formula; system; method; remark; Bader partial charge on the reacting Cu atom in the transition-state structure [e]; Bader partial charge on the reacting Ru atom in the transition-state structure [e]; Bader partial charge on the reacting C atom in the transition-state structure [e]
clean (111) facet of Cu; "reaction Ru(dmbd)(CO)3 → Ru(dmbd)(CO)2* + CO* (Ru(dmbd)(CO)3 = tricarbonyl(2,3-dimethylbutadiene)ruthenium) at a full inhibitor layer of acetic acid (bound by AcOH → C2H3O2* + ½ H2; 6.7 per nm²), less one molecule per cell,, 1.48 nm² cell"; r²SCAN+rVV10; "a surface atom is drawn up, over an unknown barrier; an unconfirmed saddle"; 0.84; 0.76; 0.96